First-principles data

With harmonic transition-state theory on optB88-vdW//rev-vdW-DF2, we obtain for the reaction NbCl5* → NbCl4* + Cl* on Si-terminated NbSi2(10-12) precovered with 13.7 Si per nm² (1.53 nm² cell) (remark: the same calculation in rev-vdW-DF2 missed its lab check on clean surfaces' barriers; a ligand has nearly left the adsorbed molecule; the layer has a lower arrangement that the search missed; the surface itself rearranges; may be too fast, as any rise to the separated fragments isn't counted) a log10 of the rate constant of the forward reaction in s⁻¹ at 200 °C of 11.9, a log10 of the rate constant of the forward reaction in s⁻¹ at 300 °C of 12.0 and a log10 of the rate constant of the forward reaction in s⁻¹ at 400 °C of 12.1.

Calculations on silver at the titanium position (AgTi) in tetragonal perovskite BaO3Ti (each chemical potential set to the energy per atom of the pure element) with r²SCAN with HSE06 band edges (remark: the perfect host is probably unstable at 0 K; not checked against measurements) yield a formation energy (E_F = E_g/2) of 10.28 eV and a thermodynamically stable charge state at E_F = E_VBM + E_g/2 of -2 e.

With r²SCAN ΔSCF on r²SCAN+rVV10 geometries, we obtain for an O atom (bonded to H and O, and to Hf of the surface; donating an H bond to O) of intact adsorbed H2O2 on bare monoclinic-phase HfO2 (-111) substrate (at a coverage of 0.76/nm²) (remark: its lab check passed, but had no case like this; at best metastable, as a reacted form is lower) an O 1s initial-state shift vs. the substrate line of 1.83 eV.

Calculations on an As atom (bonded to 3 H, and to W of the surface) of intact adsorbed AsH3 on uncovered (110) face of tungsten (at a coverage of 0.88/nm²) with RPBE ΔSCF on r²SCAN+rVV10 geometries (remark: its lab check passed, but had no case like this; its calibration, in a metal, may not carry over; at best metastable, as a reacted form is lower) yield an As 3d5/2 core-level binding energy (CLBE, Fermi-level reference, aligned to one measured peak) of 42.42 eV.

With RPBE//rev-vdW-DF2, we obtain for NH2 adsorbed on Ir(111) precovered with 9.7 O per nm² (1.03 nm² cell) (remark: the same calculation in rev-vdW-DF2 missed its lab check on clean surfaces; the layer rearranges into a higher form than its reference, and a lower one may exist; the search may have missed a lower arrangement of the layer) a formation energy w.r.t. NH3(g) + H2(g) of 1.01 eV and an adsorption energy penalty vs. the clean surface (positive = weaker binding) of 0.93 eV.

With r²SCAN on r²SCAN+rVV10 geometries, we obtain for a C atom (in C8H19HfN2O2; bonded to 3 H and C; C-C 1.53 Å; one of 2 alike) of the adsorbed product of the step O-Hf(NEtMe)3* + AcOH → O-Hf(NEtMe)2(OAc)* + HNEtMe (earlier: Hf(NEtMe)4 binds at O-H and loses NEtMe as HNEtMe) on OH-terminated α-cristobalite SiO2(101) bearing 4.9 single Si–OH groups per square nanometer (at a coverage of 0.61/nm²) (remark: the product may have lower forms) a ground-state QTAIM charge of C of 0.04 e, a Bader charge of C with the core hole (hole charge included) of -1.08 e, a change in adsorbate Bader electron population from the ground state to the core-hole state (overestimates electron transfer) of 0.05 and a max–min spread in initial-state C 1s chemical shifts among like atoms of 0.07 eV.

With r2SCAN meta-GGA, we obtain for a fluorine interstitial next to antimony at the silicon position (F_i–Sb_Si) in zinc blende GeSi (an ordered alloy, charge 0, Cs symmetry, local vibrational mode: the 5th highest of 5 found about its light atoms, in a phonon gap) (remark: its lab check passed, but had no case like this; the defect has a further local mode, which wasn't calculated) a wave number within the harmonic approximation of 257 cm^-1.

Calculations on an O atom (bonded to 1 In and 2 Zn; 3.14 Å from the defect) at an O vacancy (charge 0; the missing O was bonded to 1 In and 2 Zn; nearest metals Zn at 1.6 Å, Zn at 1.6 Å, In at 1.9 Å, Zn at 3.3 Å and Zn at 3.4 Å) in amorphous In-Zn oxide (In:Zn = 1:2) with HSE06 on r²SCAN geometries (remark: such values missed their lab check; a learned potential made the glass) yield a NQCC C_Q for ¹⁷O of 5.68 MHz.